The reaction Ru(tmm)(CO)3 → RuC7H6O3* (in which the surface's O-H bond parts; Ru(tmm)(CO)3 = tricarbonyl(trimethylenemethane)ruthenium) at a full inhibitor layer of butanethiol (bound by BuSH + OH* → C4H9S* + H2O; 5.8 per nm²) on hydroxylated hexagonal La2O3(0001), with 10.0 OH per nm² (1.20 nm² cell) was studied in optB88-vdW//r2SCAN+rVV10 (remark: not checked against measurements; from a constrained structure, not a true saddle; the slab has a lower form; the surface has many forms, and lower ones may exist), where its transition-state energy (relative to the separated reactants) equals 5.52 eV, its activation barrier (from the adsorbed state) equals 5.99 eV and its shift of the transition-state energy by the inhibitor (inhibited less uninhibited surface, each at its best site) equals 5.74 eV.
Within optB88-vdW//r2SCAN+rVV10, the reaction [C8H18O3P]* + MoCl5 → Cl* + [C8H18O3P]MoCl4* at a full inhibitor layer of octylphosphonic acid (bound by OctPO3H2 → PC8H18O3* + ½ H2; 5.4 per nm²), less one molecule per cell, on clean (110) surface of tungsten (supercell area of 1.48 nm²) (remark: not checked against measurements; from a constrained structure, not a true saddle; the reference layer relaxed to a lower form) is found to have a transition-state energy (relative to the separated reactants) of -1.60 eV.